{"formula": "free-standing (100) slab of antipolar orthorhombic (Pbca) HfO2 with 6 cation layers", "case": "hkl for a 10.0 × 5.2 × 5.0 Å cell, 2 O_ads (peroxo) per 26 Å² cell per side", "xc": "HSE06 on r2SCAN+rVV10 geometries", "remark": "this method missed its lab check; the k-mesh can miss a band edge", "bulk-referenced IP of the surface with the higher vacuum energy [eV]": 10.63, "ionization energy (IE) from the bulk VBM to the lower of the two faces' vacuum levels [eV]": 9.17}
{"formula": "freestanding (010)-oriented ZrO2 thin film 6 cation layers thick, cut from the ferroelectric orthorhombic Pca2_1 phase", "case": "polarization along c, NH substituted for O on both surfaces, 1 per surface per 27 Å² cell", "xc": "one-shot HSE06 on r2SCAN+rVV10 orbitals and geometries", "remark": "this method missed its lab check; sensitive to the arrangement of H; the k-mesh can miss a band edge", "ionization energy from the bulk VBM averaged over both surfaces [eV]": 7.56}
{"formula": "free-standing rutile (P42/mnm) TiO2(101) slab with 5 cation layers", "case": "pristine surface", "xc": "r2SCAN+rVV10", "remark": "not checked against measurements; the k-mesh can miss a band edge", "VBM depth below the mean vacuum level of the two faces [eV]": 6.91, "electron affinity averaged over both surfaces [eV]": 4.54, "theoretical energy gap (counting any surface states) [eV]": 2.37}
{"formula": "a free-standing (101) film of 6 cation layers cut from tetragonal (P42/nmc) ZrO2", "case": "indexed on a 3.6 × 3.6 × 5.2 Å cell, bare, doped with 2 Gd for Zr and 1 O vacancy per 45 Å² cell, dopants in the middle layers", "xc": "r2SCAN+rVV10", "remark": "not checked against measurements; the doped film is only metastable; the k-mesh can miss a band edge; 4f levels left out", "ionization potential (IP) at the face with the higher vacuum level [eV]": 7.14, "ionization potential (IP) at the face with the lower vacuum level [eV]": 7.09, "electron affinity (EA) at the higher-vacuum-level face [eV]": 2.92, "electron affinity relative to the lower of the film's two vacuum levels [eV]": 2.87, "theoretical energy gap (counting any surface states) [eV]": 4.22}
{"formula": "a free-standing (100) film of 6 cation layers cut from monoclinic (P21/c) Hf0.5Zr0.5O2", "case": "Hf and Zr in alternate planes, with 2 HF taken up on each face per 27 Å² cell", "xc": "r2SCAN+rVV10", "remark": "the same calculation in HSE06 missed its lab check; sensitive to the arrangement of H; the k-mesh can miss a band edge", "ionization energy from the bulk VBM averaged over both surfaces [eV]": 7.94}
{"formula": "free-standing (01-11) film of 6 cation layers cut from hexagonal (P-3m1) La2O3", "case": "Miller indices referred to a 3.9 × 3.9 × 6.1 Å cell, 2×1 surface cell, 3 H2O adsorbed per 55 Å² cell on each surface", "xc": "one-shot HSE06 on r2SCAN+rVV10 orbitals and geometries", "remark": "this method missed its lab check; sensitive to the arrangement of H; the k-mesh can miss a band edge", "ionization energy from the bulk VBM averaged over both surfaces [eV]": 6.23}
{"formula": "freestanding (001)-oriented HfO2 thin film 6 cation layers thick, cut from the ferroelectric orthorhombic Pca2_1 phase", "case": "polar axis c, 1×2 cell, with 2 × (OH⁻ added on the positive face and H⁺ added on the negative face), doped with 1 Y for Hf and 1 interstitial H per 52 Å² cell, dopants in the outermost cation layer at the polarization's negative face", "xc": "r2SCAN+rVV10", "remark": "not checked against measurements; sensitive to the arrangement of H; the k-mesh can miss a band edge", "ionisation potential at the positive polar surface [eV]": 6.87, "ionisation potential at the negatively polarised face [eV]": 5.61, "EA of the positively polarized surface [eV]": 2.69, "EA (negative polar face) [eV]": 1.44, "theoretical energy gap (counting any surface states) [eV]": 4.18}
{"formula": "a free-standing (100) film of 5 cation layers cut from body-centred tetragonal (P42/mnm) AlN", "case": "indexed on a 5.3 × 5.3 × 3.1 Å cell, bare", "xc": "HSE06 on r2SCAN+rVV10 geometries", "remark": "not checked against measurements; the k-mesh can miss a band edge", "VBM depth below the mean vacuum level of the two faces [eV]": 6.31, "electron affinity averaged over both surfaces [eV]": 1.90, "theoretical energy gap (counting any surface states) [eV]": 4.41}
{"formula": "a free-standing (01-12) film of 3 cation layers cut from α (corundum, R-3c) Al2O3", "case": "indexed on a 4.8 × 4.8 × 13.0 Å cell, bare", "xc": "r2SCAN+rVV10", "remark": "the same calculation in HSE06 missed its lab check; the k-mesh can miss a band edge", "bulk-referenced IP of the surface with the higher vacuum energy [eV]": 8.96, "ionization energy (IE) from the bulk VBM to the lower of the two faces' vacuum levels [eV]": 7.09}
{"formula": "a free-standing (101) film of 6 cation layers cut from tetragonal (P42/nmc) HfO2", "case": "indexed on a 3.6 × 3.6 × 5.2 Å cell, bare, doped with 2 Dy for Hf and 1 O vacancy per 45 Å² cell, dopants in the outermost cation layer", "xc": "r2SCAN+rVV10", "remark": "not checked against measurements; the doped film is only metastable; the k-mesh can miss a band edge; 4f levels left out", "ionisation energy I for the face near the dopant sites [eV]": 6.95, "VBM depth below the far-side vacuum level [eV]": 7.04, "electron affinity of the surface near the dopants [eV]": 2.49, "depth of the conduction band minimum below the vacuum level of the far face [eV]": 2.58, "theoretical energy gap (counting any surface states) [eV]": 4.46}
{"formula": "a free-standing (001) film of 3 cation layers cut from rutile (P42/mnm) GeO2", "case": "bare, held to its symmetry", "xc": "one-shot HSE06 on r2SCAN+rVV10 orbitals and geometries", "remark": "not checked against measurements; keeps its phase only while its symmetry is held; the k-mesh can miss a band edge", "VBM depth below the mean vacuum level of the two faces [eV]": 8.12, "electron affinity averaged over both surfaces [eV]": 5.75, "theoretical energy gap (counting any surface states) [eV]": 2.37}
{"formula": "wurtzite GaN (10-10) slab model (space group P63mc, 7 cation layers, no substrate)", "case": "pristine surface", "xc": "one-shot HSE06 on r2SCAN+rVV10 orbitals and geometries", "remark": "not checked against measurements; the k-mesh can miss a band edge", "VBM depth below the mean vacuum level of the two faces [eV]": 6.50, "electron affinity averaged over both surfaces [eV]": 3.61, "theoretical energy gap (counting any surface states) [eV]": 2.90}